At the LAK level, Si substituting for In in NaInSe2 (R-3m) (1 in 7) (remark: doubtful: it includes the strain energy of another functional's geometry) shows a substitution energy E_sub of 2.60 eV.

At the DFT (r2SCAN) level, the potassium sodium rhodium hydride K2NaRhH6 (P-3m1, trigonal) shows a unit cell dimension a of 5.824 Å and a unit-cell parameter c of 5.626 Å.

According to DFT (r2SCAN), a neutral vacant niobium site in scandium niobium silicide ScNbSi (P4/nmm, tetragonal) (cell size N_atoms = 24) has an average outward displacement of the defect's nearest neighbors of -0.043 Å and a largest host-atom relaxation distance of 0.147 Å.

At the LAK level, Cd substituting for In in RhPdIn2 (P4/mmm) (1 in 16) shows a DOS near EF (about ±0.4 eV) of 0.376 states/eV per atom.

According to DFT-PBEsol, a neutral barium interstitial in ordered BaGa1.5Al0.5 (Fmmm, orthorhombic) (24-atom supercell, referenced to the pure elements) has a formation energy of 1.28 eV.

According to DFT-PBEsol, Fe substituting for Ni in Sc3PdNi2 (P4/mmm) (1 in 8) has a substitution energy E_sub of 0.70 eV.

At the DFT-PBEsol level, the La-Sc-Pt-Ga compound La2ScPt4Ga3 (P-4m2, tetragonal) shows a DOS near EF (about ±0.4 eV) of 0.665 states/eV per atom.

At the MS-B86bl level, a thin film exposing the (010) face of Ta-Ru compound Ta5Ru (approximately 14 Å thick, {110} in cubic notation, with niobium replacing the outermost tantalum) shows a DOS near EF (about ±0.2 eV) of 0.860 states/eV per atom.

According to TM, a (100) slab of Pt-Ni-Zn compound Pt2NiZn (I4/mmm, tetragonal) (slab thickness = 5.8 Å) (remark: doubtful) has a WF of 5.10 eV.

According to DFT (r2SCAN), the Na3H2I(100) surface (Immm, orthorhombic) (slab thickness = 8.6 Å) has an IP of 5.07 eV.

At the hybrid DFT (HSE06) level, a (110) slab of niobium palladium silicide NbPdSi (Pnma, orthorhombic) (slab thickness = 9.7 Å) shows a WF of 4.16 eV.

At the r²SCAN-L level, the Sc-Ag compound ScAg5 (P4/mmm, tetragonal) shows a DOS near EF (about ±0.4 eV) of 0.447 states/eV per atom.

According to DFT (LDA), the Hf-Pt-Ni-In compound HfPtNiIn (F-43m, cubic) has a DOS near EF (about ±0.2 eV) of 0.644 states/eV per atom and a mean magnitude of the group velocity on the Fermi surface of 4.440 10⁵ m/s.

According to PBEsol+DMFT, a zirconium dopant on an yttrium site in C15 Co2Y (on 1 of 8 sublattice sites) has a largest paramagnetic-state d-shell local moment at long times of 0.391 μB and a maximum equal-time d-shell moment of 1.509 μB.

According to PET-OMat-S (machine-learned potential), a (110) slab of Pt-Pd-Cu compound Pt5PdCu4 (P4/mmm, tetragonal) (slab thickness = 5.8 Å) has a surface energy per unit area of 1.80 J/m².

According to DFT (r2SCAN), an yttrium dopant on a neptunium site in NpH3 (neptunium trihydride) (P-3m1, trigonal) (on 1 of 12 sublattice sites) has a DOS near EF (about ±0.4 eV) of 0.364 states/eV per atom, a DOS spin polarization near EF of 5.94 %, a total spin moment ms of the cell of 3.944 μB and a maximum spin magnetic moment on a single atom of 3.583 μB.